Crystal  Symmetry  Case  Theory  Remark  Result
rhombohedral Ca2Co3Ag  R-3m, rhombohedral  -  DFT-HSE06  -  net magnetic moment 0.76 μB/atom
V2Fe  I4/mmm  -  PET-OMat-S (machine-learned potential)  -  volume 12.3 Å³/atom
monoclinic AlGaSe2  Cm, monoclinic  -  DFT (LDA)  -  mean electron effective mass 0.15 m_e
cubic YZnAl4  F-43m, cubic  -  SevenNet-0 (machine-learned potential)  -  elastic constant C11 91.83 GPa; elastic constant C12 60.07 GPa; elastic constant C44 -111.6 GPa
hexagonal SrRuO3  P63mc, hexagonal  at p = 20 GPa  PBEsol+DMFT  -  largest lasting moment of a d shell in the paramagnet 0.591 μB; largest instantaneous moment of a d shell 1.588 μB; mass enhancement of the quasiparticles 1.706
Ba3Ca2Nb4O15  P3m1  -  DFT-HSE06  -  calculated smallest direct gap 4.142 eV
cubic Mg6TiO8  Fm-3m, cubic  uniaxial [001] strain of +2%, laterally clamped  PET-OMAD-S (machine-learned potential)  without LO-TO splitting  highest zone-center phonon frequency 635 cm-1
tetragonal NbMnPt4Al2  P4/mmm, tetragonal  -  PET-OMat-S (machine-learned potential)  not the ground state  bulk modulus 180 GPa